## Pd<sub>10</sub>Au<sub>2</sub>SbAs in I4/mmm, no. 139
SCAN results
remark: doubtful: it includes the strain energy of another functional's geometry
formation energy referenced to the P4/mmm phases of Pd<sub>5</sub>AuAs and Pd<sub>5</sub>AuSb: 9.543 meV/atom